Computed values

compound & space group & case & method & remark & result \\
\hline
In$_2$At$_3$ & I4$_1$/amd & - & DFT-r2SCAN & - & enthalpy of formation -0.55 eV atom⁻¹ \\
Pd3O8 & R-3 & on the lattice of Ni3O8 & SevenNet-l3i5 (machine-learned potential) & without LO-TO splitting & ω$_{max}$(Γ) 833 cm^-1 \\
ordered MgSe$_{0.5}$Te$_{0.5}$ & P3m1 & at p = 1.5 GPa & SCAN & - & volume per atom 28.7 Å^3/atom \\
CoPdAg$_2$In & P3m1 & +0.8% isotropic strain within the (0001) plane & DFT-r2SCAN & - & out-of-plane strain ε$_⊥$ for the (0001) orientation -0.698 % \\